DFT results

Q: What does PBEsol give for RbCs3BrICl2 in P4/mmm?
A: The isotropic shear modulus μ (Hill approximation) is 5.88 GPa, the Young's modulus E in the Hill approximation is 15.28 GPa, the C11 is 29.43 GPa, the C12 is 3.67 GPa and the C13 is 3.96 GPa.